{"formula": "EuHg", "sg": "Pm-3m", "xc": "PBEsol", "Fermi-surface average of vF [10⁵ m/s]": 2.322, "spin polarisation in the vicinity of the Fermi level [%]": 67.86, "maximum atom-resolved spin moment [μ_B]": 6.835}
{"formula": "MgZn3S2Te2", "sg": "Pmm2", "xc": "optPBE-vdW", "V/N [Å³ per atom]": 25.7}
{"formula": "Pt2AuCu(11-20) surface", "sg": "P63/mmc", "case": "thickness t = 6.9 Å", "xc": "PBEsol", "E_surf [J/m²]": 1.94}
{"formula": "MgV5Ru6(0 0 1) surface", "sg": "Immm", "case": "thickness t = 12.6 Å", "xc": "r2SCAN", "work function Φ [eV]": 4.87}
{"formula": "Pb8STe7", "sg": "P-1", "case": "Sn substituting for Pb (site 2 of 4), 1 in 16", "xc": "AM05", "remark": "doubtful: it includes the strain energy of another functional's geometry", "substitution energy [eV]": 0.28}
{"formula": "Mg3Zn4Se7", "sg": "R3m", "case": "neutral Zn vacancy (site 4 of 4), 42-atom cell", "xc": "HSE06", "calculated occupied-unoccupied gap [eV]": 0.000}
{"formula": "HfTaNbWC4", "sg": "Cm", "xc": "rVV10", "DOS near EF (about ±0.4 eV) [states/eV per atom]": 0.320}
{"formula": "Ba6Pt2PdAu", "sg": "R3", "case": "substitutional Mn impurity at the Pt site (site 1 of 2), site fraction 1/6", "xc": "r2SCAN", "substitution energy [eV]": 3.03}
{"formula": "CoAg3Cu2", "sg": "C2/m", "xc": "r2SCAN", "ΔHf [eV atom⁻¹]": 0.20}
{"formula": "ScRh2Si2", "sg": "I4/mmm", "case": "Pt substituting for Rh, 1 in 10", "xc": "r2SCAN", "substitution energy [eV]": 0.17}
{"formula": "VMn2Co(1 1 0) surface", "sg": "Fm-3m", "case": "thickness t = 4.0 Å", "xc": "r2SCAN", "remark": "doubtful", "work function Φ [eV]": 4.51}
{"formula": "Sr3Al3Ge2SbO14", "sg": "P321", "case": "substitutional Ag impurity at the Sr site, site fraction 1/6", "xc": "PBEsol", "substitution energy [eV]": 8.23}
{"formula": "Zn3HgSe4", "sg": "Cm", "xc": "PBEsol", "compression modulus [GPa]": 60}
{"formula": "MgZr2", "sg": "C2/m", "xc": "r2SCAN", "DOS near EF (about ±0.2 eV) [states/eV per atom]": 0.532, "Fermi-surface average of vF [10⁵ m/s]": 4.282}
{"formula": "Ba2ZnAl2", "sg": "C2/m", "case": "substitutional Au impurity at the Zn site, site fraction 1/7", "xc": "PBEsol", "DOS near EF (about ±0.4 eV) [states/eV per atom]": 0.783}
{"formula": "Ga4Te2SeS", "case": "neutral Ga-site vacancy (site 5 of 8) in a sheet, 32-site supercell", "xc": "r2SCAN+D3(BJ)", "total magnetization of the cell [μ_B]": 1, "maximum atom-resolved spin moment [μ_B]": 0.271}